| Compound | Space group | Functional | Reflectance (450 nm) [%] | Reflectance (550 nm) [%] | Reflectance (633 nm) [%] | Reflectance (650 nm) [%] |
|---|---|---|---|---|---|---|
| rhombohedral InSbSe2 | R-3m | r²SCAN+rVV10 | 62 | 69 | 72 | 72 |
| monoclinic BaSrLa2Se4 | P2/m | r²SCAN+rVV10 | 10 | 9 | 14 | 15 |